Calculated properties

compound  space group  case  method  remark  result
ZrSiO4  I41/amd  Ta on Zr's site  DFT-r2SCAN  -  nearest-neighbour Ta–O distance, charge state 0 2.13 Å; off-center displacement of Ta (charge state 0) 0.00 Å
gas-phase conversion of Zr(OH)<sub>2</sub>F<sub>2</sub> to Zr(OH)<sub>3</sub>F via protonolysis by H<sub>2</sub>O with release of HF  -  -  ωB97M-V//ωB97X-D3(BJ)  this method missed its lab check on transition metals' reaction enthalpies  ΔH<sub>rxn</sub> at 298 K 50.9 kJ/mol; Gibbs free energy change for the reaction at 100 °C and 1 bar 49.9 kJ/mol; Gibbs free energy change for the reaction at 200 °C and 1 bar 49.5 kJ/mol; Gibbs free energy change for the reaction at 300 °C and 1 bar 48.8 kJ/mol; Gibbs free energy change for the reaction at 400 °C and 1 bar 48.1 kJ/mol
gas-phase protolysis Sc(Me-amd)Cp2 + N2H4 → Sc(NH2NH)Cp2 + HMe-amd  -  HMe-amd: N,N'-dimethylacetamidine, Me-amd: N,N'-dimethylacetamidinate  ωB97X-D3(BJ)  -  ΔS<sub>rxn</sub> at 298 K and 1 bar 8.8 J/(mol K); zero-point vibrational energy contribution to the heat of reaction 1.7 kJ/mol
second intermediate in the aqueous cleavage of the Si-O bond of Si(OH)3-OSi(CH3)3 (a cluster model of a silylated oxide or low-k film) by water  -  3 further explicit waters, in pure water, associative path; at this point: adduct  B3LYP-D4/C-PCM  -  Si–O(leaving group) distance 1.977 Å